We ran DFT-HSE06 on a Si atom (bonded to 3 O at 1.62 to 1.65 Å and 1 Si at 2.56 Å; 1.3 Å from the defect's centre; 1.7 Å into the amorphous SiO2 from the interface) at an O vacancy (charge 0; 2.2 Å into the amorphous SiO2 from the interface) in a stack of SiO<sub>2</sub> on Si<sub>0.5</sub>Ge<sub>0.5</sub>(001) biaxially strained to the Si lattice constant (remark: one small model of the interface; the alloy is an ordered stand-in) and found that its ground-state Si partial charge from intrinsic atomic orbitals is 1.39 e.

When a Si atom (bonded to 2 O at 1.60 to 1.61 Å, 1 Cl at 2.03 Å and 1 Si at 2.32 Å; bonded to the added Cl; 1.3 Å into the amorphous SiO2 from the interface) at a Si dangling bond (backed by two O and one Si) with added Cl (charge 0; 1.8 Å into the amorphous SiO2 from the interface) in a stack of SiO<sub>2</sub> on (110)-oriented Si is calculated with DFT-HSE06 (remark: one small model of the interface), the ground-state Si partial charge from intrinsic atomic orbitals is 1.30 e.

We ran DFT-HSE06 on a Si atom (bonded to 1 F at 1.60 Å, 1 O at 1.65 Å, 1 Si at 2.32 Å and 1 Ge at 2.33 Å; bonded to the added F; 0.8 Å into the Si0.5Ge0.5 from the Si0.5Ge0.5/SiO2 interface at the channel's upper face) at a Si dangling bond (backed by one Ge, one O and one Si) with added F (charge 0; 0.2 Å into the Si0.5Ge0.5 from the Si0.5Ge0.5/SiO2 interface at the channel's upper face) in a stack of HfO<sub>2</sub>/SiO<sub>2</sub>/Si<sub>0.5</sub>Ge<sub>0.5</sub>(001) (channel strained to Si) (remark: one small model of the interface; the alloy is an ordered stand-in) and found that its ground-state Si partial charge from intrinsic atomic orbitals is 1.14 e.

When a Si atom (bonded to 3 Si at 2.35 to 2.39 Å; 2.1 Å from the defect's centre; 0.7 Å into the Si0.5Ge0.5 from the interface) at a Si vacancy (charge -1; spin moment 1 μB; 2.1 Å into the Si0.5Ge0.5 from the interface) in a stack of pseudomorphic Si<sub>0.5</sub>Ge<sub>0.5</sub> layer on the Si(001) substrate is calculated with DFT-HSE06 (remark: one small model of the interface), the ground-state Si partial charge from intrinsic atomic orbitals is -0.12 e.

We ran DFT-HSE06 on a Si atom (bonded to 4 O at 1.59 to 1.67 Å; 2.3 Å from the defect's centre; 0.9 Å into the amorphous SiO2 from the interface) at interstitial H (charge +1; 1.7 Å into the amorphous SiO2 from the interface) in a stack of monoclinic HfO2(001) on amorphous SiO2 (remark: one small model of the interface) and found that its ground-state Si partial charge from intrinsic atomic orbitals is 1.77 e.

When a Si atom (bonded to 3 O at 1.53 to 1.55 Å; 2.0 Å from the defect's centre; 3.5 Å into the amorphous SiO2 from the interface) at an O vacancy (charge +2; 3.1 Å into the amorphous SiO2 from the interface) in a stack of a-Hf<sub>0.5</sub>Zr<sub>0.5</sub>O<sub>2</sub> on a-SiO<sub>2</sub> is calculated with DFT-HSE06 (remark: one small model of the interface; includes a wider rearrangement of the stack), the ground-state Si partial charge from intrinsic atomic orbitals is 1.94 e.

When a Si atom (bonded to 2 O at 1.68 to 1.69 Å, 1 N at 1.71 Å and 1 Si at 2.36 Å; 1.4 Å from the defect's centre; 0.3 Å into the amorphous SiO2 from the interface) at an O vacancy (charge -2; 0.4 Å into the amorphous SiO2 from the interface) in a stack of SiO2 on Si3N4 is calculated with DFT-HSE06 (remark: one small model of the interface; the carrier is trapped on other atoms nearby), the ground-state Si partial charge from intrinsic atomic orbitals is 1.11 e.

We ran DFT-HSE06 on a Si atom (bonded to 1 H at 1.49 Å, 2 Si at 2.35 to 2.36 Å and 1 Ge at 2.40 Å; bonded to the added H; 1.5 Å into the Si0.75Ge0.25 from the Si0.75Ge0.25/SiO2 interface at the channel's upper face) at a Si vacancy with added H (charge 0; spin moment 1 μB; 2.7 Å into the Si0.75Ge0.25 from the Si0.75Ge0.25/SiO2 interface at the channel's upper face) in a stack of HfO2/SiO2 on Si0.75Ge0.25(001) strained to Si (remark: one small model of the interface; the alloy is an ordered stand-in) and found that its ground-state Si partial charge from intrinsic atomic orbitals is -0.06 e.